Computed values

Within r2SCAN+rVV10, a shorted capacitor of tetragonal (P4mm) KNbO3 (001) between Pt(001) electrodes (16 cation planes thick, ending in NbO2 below and KO above, fcc Pt strained to fit the film, abrupt single-domain model, polarized toward the top interface, at the interface that the polarization points toward) (remark: not checked against measurements) is found to have an areal density of contacts from the film's O to the electrode's Pt of 6.3 per nm², a shortest length of contacts from the film's O to the electrode's Pt of 2.22 Å, a mean length of contacts from the film's O to the electrode's Pt of 2.22 Å, an areal density of contacts from the film's K to the electrode's Pt of 31.7 per nm², a shortest length of contacts from the film's K to the electrode's Pt of 2.80 Å and a mean length of contacts from the film's K to the electrode's Pt of 3.50 Å.